Within r2SCAN+rVV10, LaAuBi (space group P63/mmc) is found to have an absorption cross section per unit volume of a small sphere in water from 400 to 700 nm of 13 μm²/μm³ and an absorption cross section per unit volume of a small sphere in water from 700 to 1350 nm of 3.2 μm²/μm³.
Sc8SbTe3 (space group Pm) was studied in r2SCAN, where its formation energy equals -0.92 eV per atom.
Within r2SCAN, Pd3Te2 (space group R32) is found to have a K_0 of 86 GPa.
Ba3Bi2ZnO9 (space group P-3m1) was studied in r2SCAN, where its modulus of elasticity in shear equals 62.2 GPa, its Young's modulus (Y) equals 159 GPa, its Poisson's ratio equals 0.28, its ρ equals 7.76 g/cc, its bulk modulus equals 120 GPa and its universal elastic anisotropy (A_U) equals 0.25.
Within r2SCAN+U, CaBiNiO5 (space group P21/c) is found to have an average volume per atom of 15.1 Å^3/atom.
LaIr4B4 (space group P42/n) was studied in r2SCAN, where its unscreened free-electron (Drude) plasma energy equals 2.42 eV, its total solar absorptance of an opaque surface equals 51 %, its visible light transmittance of a 10 nm film equals 23 % and its mean interband ε″ (800–2500 nm) equals 23.
BaNi(CO3)2 (space group R-3m) was studied in HSE06, where its magnitude of the largest Ni magnetic moment within atomic spheres equals 1.75 Bohr magnetons.
Sc3RhAl2 (space group P4/mmm) was studied in r2SCAN, where its K_0 equals 98 GPa.
Within r2SCAN with spin–orbit coupling, LaTiO2N (space group Imma) is found to have a r2SCAN gap with SOC of 1.27 eV.
Au2B2SeS3 (space group C2) was studied in r2SCAN, where its formation energy equals -0.09 eV per atom.
Within r2SCAN shifted to the HSE06 gap, Ce2Cu2O2TeSe (space group P4mm) is found to have a long-wavelength index of refraction of 2.57, an ε_inf of 6.60, a refractive index at 589 nm of 2.75, a birefringence Δn at long wavelengths of 0.057, a refractive-index anisotropy at 589 nm of 0.076 and a direct optical absorption onset E_onset at 1 μm⁻¹ of 2.41 eV.
TiFe2Ir (space group P4/mmm) was studied in r2SCAN, where its ρλ product along the least favorable axis equals 17.8 ×10⁻¹⁶ Ω m² and its current spin polarisation P equals -48 %.
HgV2Se4 (space group C2/m) was studied in r2SCAN+rVV10, where its shortest V–Se bond length equals 2.46 Å and its shortest Hg–Hg bond length equals 3.36 Å.
Within r2SCAN+rVV10, C12H12Ag2N8Zn (space group P-421c) is found to have an electron effective mass in the ab plane of 27 m₀ and an electron mass parallel to the c-axis of 1.6 m₀.
Sr2RhZn3Sn4 (space group P-4m2) was studied in r2SCAN, where its CIELAB lightness L* equals 80, its CIELAB a* equals -6, its b* coordinate in CIELAB colour space equals 5 and its chroma (C*_ab) equals 8.
BaMgAu2Ga (space group I-4m2) was studied in r2SCAN, where its average atomic basin volume of barium from Bader analysis equals 26.6 Å3, its average atomic basin volume of magnesium from Bader analysis equals 7.2 Å3, its average atomic basin volume of gold from Bader analysis equals 33.1 Å3 and its average atomic basin volume of gallium from Bader analysis equals 20.0 Å3.
Within r2SCAN+rVV10, Rb3InBr6 (space group P21/c) is found to have a VBM-referenced center of mass of the occupied Br 4p partial DOS of -0.83 eV.
Ru4AuAl5 (space group P4/mmm) was studied in r2SCAN, where its mean interband ε″ (800–2500 nm) equals 17.
TiNi6Zn (space group P4/mmm) was studied in r2SCAN, where its unscreened free-electron (Drude) plasma energy equals 3.70 eV, its minimum principal-axis bare plasma energy ħω_p,min equals 3.65 eV, its ħω of the lowest plasmon equals 12.12 eV, its plasmonic FOM (−Re ε/Im ε) at 633 nm equals 0.19, its total solar absorptance of an opaque surface equals 34 % and its visible light transmittance of a 10 nm film equals 12 %.
DyRuB2 (space group Pnma) was studied in r2SCAN, where its wavelength of the dip in R(λ) equals 440 nm and its reflectance at the local minimum of the reflection spectrum equals 42 %.
Within r2SCAN, Cu2AgGa8 (space group C2/m) is found to have an absorption cross section per unit volume of a small sphere in water from 400 to 700 nm of 7.0 μm²/μm³ and an absorption cross section per unit volume of a small sphere in water from 700 to 1350 nm of 1.9 μm²/μm³.
Within r2SCAN+rVV10, CaYAgTeSe2 (space group Cmcm) is found to have an average atomic basin volume of silver from Bader analysis of 20.6 Å3, an average atomic basin volume of calcium from Bader analysis of 14.9 Å3, an average atomic basin volume of yttrium from Bader analysis of 15.6 Å3, an average atomic basin volume of tellurium from Bader analysis of 38.5 Å3 and an average atomic basin volume of selenium from Bader analysis of 34.5 Å3.
Within r2SCAN+U shifted to the HSE06 gap, NaFe(SeO3)2 (space group Pnma) is found to have a direct optical absorption onset E_onset at 1 μm⁻¹ of 3.42 eV, a computed absorption edge offset above E_g of 0.04 eV, a direct optical absorption onset E_onset at 10 μm⁻¹ of 3.69 eV, an α_dir(589 nm) of 0.00 per μm and a η_max of an ideal 0.5 μm thick solar cell (direct transitions only) of 1.6 %.
Within r2SCAN shifted to the HSE06 gap, Cu2InGaS4 (space group I-4) is found to have a refractive index at 589 nm (E ⊥ c) of 2.90 and a n_c(589 nm) of 2.84.